DFT results

shorted parallel-plate capacitor made of (0001)-oriented WZ ZnO and (101)-oriented, oxygen-terminated RuO₂ electrodes, 8 cation planes thick, rutile RuO2 strained to fit the film, abrupt single-domain model; PBEsol with a finer k-mesh on r2SCAN+rVV10 geometries (remark: the same calculation in r2SCAN+rVV10 missed its lab check; carriers spilled into the film in r2SCAN+rVV10, so barriers and fields reflect a pinned band edge, not the interface; includes any change in the interface's bonding); Δφ_Bn on switching P from pointing toward the electrode to pointing away from it: 1.07 eV
Zr(SH) + SH dissociation channel of the isolated Zr(SH)₂ molecule; CCSD(T)//ωB97X-D3(BJ) (remark: not checked against measurements; a ground state's spin is unsure); 0 K bond dissociation energy: 4.20 eV
NCO⁺ + ScCl₂ + 2e⁻ fragmentation channel of gas-phase ScCl₂(NCO) under electron impact; r2SCAN-D4//ωB97X-D3(BJ) (remark: not checked against measurements); E_th (thermochemical, 0 K): 16.96 eV
low-density amorphous InGaZnO₄ (4.75 g/cm³), O atom (bonded to 3 In at 2.02 to 2.12 Å), defect-free, quenched sample 4; r2SCAN meta-GGA (remark: such values missed their lab check; a learned potential made the glass); ¹⁷O quadrupole coupling constant (C_Q): 5.99 MHz; asymmetry parameter η of the electric field gradient tensor: 0.53
gas-phase ion-pair formation e⁻ + Ir(acac)(CO) → Ir(CO)⁺ + acac⁻ + e⁻, acac: acetylacetonato; r2SCAN-D4//ωB97X-D3(BJ) (remark: not checked against measurements); E_th (thermochemical, 0 K): 9.75 eV
alpha-GaN, fluorine-vacancy pair (F(N)–V(Ga)), charge +1, spin 1, about Cs symmetry, nucleus: Ga with 4 N at 1.92 to 1.95 Å, 1.92 Å from the atom with the most spin, mean of 2 alike; r2SCAN on HSE06 geometries (remark: the ground state is unsure); ⁶⁹Ga quadrupole coupling constant: -9.28 MHz; Voronoi spin population of the atom: -0.006 electrons
zinc-blende ZnS in F4̄3m, vacancy-hydrogen pair (V(Zn)–Hᵢ), in its lowest form at each charge; HSE06 hybrid DFT (remark: not checked against measurements); lowest principal elastic dipole moment at charge -1 and E_F = E_v (positive sign: defect expands the lattice): -3.2 eV; elastic dipole tensor, middle principal component, q = -1, E_F at VBM, positive if the defect expands the lattice: -1.1 eV; largest principal elastic dipole component, q = -1, Fermi level referenced to and set at the VBM (positive sign for lattice dilation): -1.1 eV
beta-Si₃N₄, boron-carbon pair (B(Si)–C(Si)), in its lowest form at each charge; r2SCAN meta-GGA (remark: the supercell may bias an open shell's anisotropy; not checked against measurements); strain derivative of the defect formation energy, dE_f/dε, for biaxial tension in the (001) plane, q = +1, E_F at the VBM: 55 meV/%; dE_f/dε for uniaxial stress ∥ [100] (ε > 0 in tension, q = +1, E_F = E_VBM, min. over orientations): -26 meV/%; formation energy change per unit tensile strain under [100] uniaxial stress, highest value over orientations, q = +1, E_F at the valence band maximum: 94 meV/%
4H-SiC, substitutional rhenium impurity at the silicon site (Re(Si)), on the quasi-cubic site of Si, net spin 1 μB at charge +2 and 2 μB at charge +1; HISS; ΔQ (+2/+1): 0.61 amu^½ Å; peak atomic displacement for the +2/+1 charge-state pair: 0.06 Å
the aqueous cleavage of the Si-N bond of Si(NH2)2(OH)-NHSiH3 (a cluster model of silicon nitride) by OH⁻, 1 further explicit water, etchant at 1 mol/L, associative path; DLPNO-CCSD(T)/CBS//B3LYP-D4 plus ωB97M-V/SMD solvation (remark: this method missed its lab check; with so few waters the separated reactants lie too high, so the etchant seems too reactive; ωB97M-V's Si-N barriers are far below those from measured etch rates); Gibbs free energy of activation ΔG‡ at 25 °C for the greatest climb from the reactants or any previously reached minimum: 54.5 kJ mol⁻¹; log10 of the reaction rate per bond in 1/s from the Eyring equation at 25 °C with 1 M etchant: 3.3
pseudomorphic Ru on bare θ-TaN(0001), ending in Ta; GGA-PBEsol (remark: the same calculation in r2SCAN+rVV10 missed its lab check on wetting); energy change per atom on transferring metal from its unstrained bulk to monolayer 1 (negative when it wets): -0.30 eV; formation energy per atom of monolayer 2 relative to the unstrained bulk metal: 0.69 eV; formation energy per atom of monolayer 3 relative to the unstrained bulk metal: 0.33 eV; surface energy change Δγ at 1 ML, with the film metal referenced to its bulk: -0.64 J/m2; energy released per atom on forming the first monolayer from free gas-phase atoms (positive if exothermic): 8.06 eV
aqueous conversion of [Co(C4H4O6)(H2O)4]⁺ (octahedral, singlet, ligand bound by 1 alcohol O and 1 carboxyl O, protonated at alcohol O and carboxyl O) to [Co(C4H5O6)(OH)(H2O)3]⁺ (octahedral, quintet, ligand bound by 1 alcohol OH and 1 carboxyl O, protonated at alcohol O, carboxyl O and coordinated alcohol O), balanced by liquid water; ligand, in any protonation state: L-tartrate; r2SCAN-D4/SMD//B3LYP-D4 with no outer waters (remark: not checked against measurements); standard-state Gibbs free energy change (25 °C): 45.4 kJ mol⁻¹
Be and Hf co-doped wurtzite AlN (4.17% and 4.17% of cation sites, respectively), stress-free, one quasi-random Al44Be2Hf2N48 cell, single domain; HSE06 hybrid DFT (remark: not checked against measurements); piezoelectric tensor component e33: 1.67 C/m2; piezoelectric tensor component e31: -0.59 C/m2; piezoelectric tensor component e15: -0.29 C/m2; e31,eff of a substrate-clamped thin film: -1.14 C/m2
am-In₂O₃, O atom (bonded to 3 In at 2.11 to 2.14 Å), defect-free, quenched sample 2; r2SCAN meta-GGA (remark: such values missed their lab check; a learned potential made the glass); ¹⁷O quadrupole coupling constant (C_Q): 5.02 MHz; asymmetry parameter η of the electric field gradient tensor: 0.24
bare Mo(110) substrate, ordered monolayer of the amine C4H11N (R-NH2 → RNH2*, R = butyl), 4.09 molecules per nm², 2 per cell; optB88-vdW on rev-vdW-DF2 geometries (remark: not checked against measurements); energy change per molecule on reaction of the gas with the uncoated surface (negative if energy is released): -1.42 eV
reaction Rh(CH2CHCHCH)(Cp)* → Rh(Cp)* + CH2CHCHCH* on Rh(111); rev-vdW-DF2 (remark: this method missed its lab check); forward activation barrier from the adsorbed reactant: 0.17 eV
Cl⁻ production by DEA to gas-phase OsCl₄ with OsCl₃ as the neutral fragment; r2SCAN-D4//ωB97X-D3(BJ) (remark: not checked against measurements; a ground state's spin is unsure); E_th (thermochemical, 0 K): -0.55 eV
O_i defect in amorphous In-Ga-Zn oxide, cation ratio In:Ga:Zn = 10:1:1, at a site where it rests at charge 0 as a peroxide ion, with O bonded to In at 2.09 Å, In at 2.24 Å, and O bonded to Zn at 2.06 Å, In at 2.14 Å; HSE06 (relaxed in HSE06) (remark: a learned potential made the glass; not checked against measurements, and a related check on crystals missed; one site in one model; a lower form of another sort isn't counted); E_CBM - E(0/-1): 0.31 eV; E_CBM - E(-1/-2): 1.31 eV; acceptor ionization energy (0/-1): 1.89 eV; E(-1/-2) - E_VBM: 0.89 eV
orthorhombic Ta₃N₅, substitutional hafnium impurity at the tantalum site (Hf(Ta)), on the 4c site with 6 N neighbours at a mean 2.08 Å; HSE06 hybrid DFT; highest stable defect charge state: 3 e; lowest thermodynamically stable charge state: -1 e
Cl-covered Si(001)-2×1, reaction Si2H6(g) + Cl* → SiH3* + SiH3Cl(g) (exchange with a surface group; the two bonds swap partners) at a surface Ge atom next to Si, 2.36 nm² cell; r2SCAN+rVV10; formed Si-Ge bond length in the final state (FS): 2.39 Å
gas-phase reaction Si(iBu)Cl3 → SiCl3 + iBu; a collision-limit estimate on CCSD(T)//PBE0-D3(BJ) (remark: not checked against measurements); log10 of an upper bound on the high-pressure rate constant in s⁻¹ at 200 °C: -22.0; log10 of an upper bound on the high-pressure rate constant in s⁻¹ at 300 °C: -14.6; log10 of an upper bound on the high-pressure rate constant in s⁻¹ at 400 °C: -9.4
gas-phase ion-pair formation e⁻ + AlMeBr → AlBr⁺ + CH3⁻ + e⁻; r2SCAN-D4//ωB97X-D3(BJ) (remark: not checked against measurements); E_th (thermochemical, 0 K): 10.54 eV
bimolecular gas-phase abstraction step H + SiHF₃ → SiF₃ + H₂; r2SCAN-D4//ωB97X-D3(BJ); Δ_rH(298 K): -29.1 kJ mol⁻¹
amorphous In-Ga-Zn oxide (In:Ga:Zn = 2:1:1), O atom (bonded to 3 In; 2.95 Å from the defect) at an O vacancy (charge +2; the missing O was bonded to 1 In, 1 Ga and 1 Zn; nearest metals Ga at 2.1 Å, Zn at 2.1 Å, In at 2.3 Å, In at 3.7 Å and In at 3.8 Å); r2SCAN meta-GGA (remark: such values missed their lab check; a learned potential made the glass); ¹⁷O quadrupole coupling constant (C_Q): 5.33 MHz; asymmetry parameter η of the electric field gradient tensor: 0.30